First-principles data

amorphous Ga2O3, O atom (bonded to 3 Ga; 2.81 Å from the defect) at interstitial H (charge -1; as H on metal; nearest metals Ga at 1.6 Å, Ga at 1.9 Å, Ga at 2.8 Å, Ga at 2.9 Å and Ga at 2.9 Å) / r²SCAN (remark: such values missed their lab check; a learned potential made the glass; usually not the lowest form at this charge) / nuclear quadrupole coupling constant C_Q of ¹⁷O: 3.31 MHz / quadrupolar asymmetry parameter ηQ: 0.88
parallel bilayer InSe sliding from the AbbA BccB to the AbbA CaaC configuration, under a normal load of 4 GPa, stacking sequence read from the bottom, uppercase = anion / optB86b-vdW (remark: not checked against measurements; sensitive to the choice of valence shells) / energy barrier for interlayer sliding: 67.13 meV per unit cell / energy barrier per unit area for interlayer sliding: 4.792 meV/Å^2 / critical shear stress for interlayer sliding: 1034 MPa
InGaZnO4 (amorphous, quench rate = 270 K/ps), O atom (neighbours Zn at 1.89 Å (which has 4 O), Zn at 1.94 Å (4 O), Zn at 2.12 Å (5 O), In at 2.14 Å (5 O)), quenched, defect-free, sample ID 4 / HSE06 ΔSCF on r2SCAN geometries (remark: not checked against measurements; a learned potential made the glass) / O 1s core-level shift (CLS) from the mean O binding energy in the pristine film: -0.38 eV
pristine (010) facet of Pnma NiSi (smallest lattice constant b), O atom (bonded to O, and to Si of the surface; one of 2 alike) of intact adsorbed O3, 0.89 nm⁻² coverage / RPBE ΔSCF on r2SCAN+rVV10 geometries (remark: not checked against measurements; the thin slab distorts; the surface is metastable, as it has a lower form; at best metastable, as a reacted form is lower) / O 1s binding energy plus the adsorbate-free surface's work function, minus the same level's binding energy for O bonded to O in gas-phase O3: -5.77 eV